Simulation summary

At the Boltzmann equation in PET-MAD, on a structure that the potential relaxed and DFT didn't level, AgGa2Si2As5 (Imm2, No. 44) (temperature: 300, grain: 50) shows a share of the lattice thermal conductivity that is tunnelling between modes at 300 K by the Boltzmann equation in a learned potential of 1.77 %, a share of the heat-carrying phonons' scattering that is by four-phonon collisions at 300 K by the Boltzmann equation in a learned potential of 14.1 %, a free path beyond which half of the heat is carried at 300 K by the Boltzmann equation in a learned potential of 65.5 nm, a lattice thermal conductivity along a at 300 K by the Boltzmann equation in a learned potential of 7.53 W/(m K), a lattice thermal conductivity along b at 300 K by the Boltzmann equation in a learned potential of 5.07 W/(m K) and a lattice thermal conductivity along c at 300 K by the Boltzmann equation in a learned potential of 5.93 W/(m K). According to Boltzmann equation in PET-OMat, on a structure that the potential relaxed and DFT didn't, iron tantalum oxide (FeTaO4) (Cmmm, No. 65) (temperature: 300) has a share of the lattice thermal conductivity that is tunnelling between modes at 300 K by the Boltzmann equation in a learned potential of 2.98 %, a share of the heat-carrying phonons' scattering that is by four-phonon collisions at 300 K by the Boltzmann equation in a learned potential of 8.3 %, a free path beyond which half of the heat is carried at 300 K by the Boltzmann equation in a learned potential of 21.0 nm, a lattice thermal conductivity along a at 300 K by the Boltzmann equation in a learned potential of 6.17 W/(m K), a lattice thermal conductivity along b at 300 K by the Boltzmann equation in a learned potential of 12.11 W/(m K) and a lattice thermal conductivity along c at 300 K by the Boltzmann equation in a learned potential of 20.46 W/(m K).